DFT results

Calculations on C_i in silicon (0 charge state, C_2v configuration) with r2SCAN yield a smallest bond length r(C–Si) at the defect centre (64-site cell, one-point Brillouin-zone sampling) of 1.734 Å and a total spin moment m_spin of 0 Bohr magnetons.

Calculations on the reaction BuNH2 → C4H11N* (in which the surface's N-Si bond parts; BuNH2 = butylamine) on a-Si3N4 with 4.3 NH2/nm² and 4.3 NH/nm² (1.16 nm² periodic slab model) with r2SCAN+rVV10 (remark: not checked against measurements; its edge-sharing tetrahedra may be unusually reactive; one patch of a glass that a learned potential made; other bonds change too; the slab has a lower form) yield an E(adsorbed products) − E(separated reactants), with the surface annealed of -1.50 eV.